First-principles data

vdW-DF3-opt2 gives Ti2Ge [P6_3/mmc, no. 194] a computed energy band gap of 0.00 eV.
hybrid DFT (HSE06) gives BaSrB2S5 [P1, no. 1] a computed energy band gap of 3.54 eV.
optB88-vdW gives TiReS3Se [P3m1, no. 156] a computed energy band gap of 0.00 eV.
evGW0@PBEsol predicts that CaCdAsH [P6_3mc, no. 186] has a computed energy band gap of 1.96 eV.
DFT (LDA) gives HfScCoNi [Amm2, no. 38] a computed energy band gap of 0.00 eV.
In experiments on In0.5Al0.5P (alloy, F-43m), the smallest direct gap is 2.61 eV (film, 6e+17 carriers per cm³, p-type cladding layer in laser structure, photoreflectance). PBEsol+D3 predicts that CuPt-ordered In0.5Al0.5P (biaxially strained by -1% in the (0001) plane) has a computed energy band gap of 1.16 eV.
DFT-PBEsol gives Ta4CuAu2 [Cmmm, no. 65] (lattice parameters set to Ta4CuNi2 values) a computed energy band gap of 0.00 eV.
GW (G0W0@PBE) predicts that Ca4AsP11 [P1] (+2% biaxial strain in the (100) plane, other dimensions held) has a computed energy band gap of 1.83 eV.
DFT-PBEsol gives ordered CdS0.25Se0.25Te0.5 [Cm, no. 8] (remark: doubtful: the gap is so narrow that the bands may be crossed or inverted) a computed energy band gap of 0.08 eV.
HSE12+SOC predicts that MgYCuAsP [Cm] has a computed energy band gap of 0.93 eV.
As measured, CuZr2 (I4/mmm) at ambient pressure has a band gap of 0 eV (a metal, no gap). DFT (LDA) predicts that CuZr2 [C2/m, no. 12] (5 GPa) has a computed energy band gap of 0.00 eV.
hybrid DFT (HSE06) predicts that low-pressure magnesium boron nitride (biaxially strained by +1.6% in the (10-10) plane) has a computed energy band gap of 2.58 eV.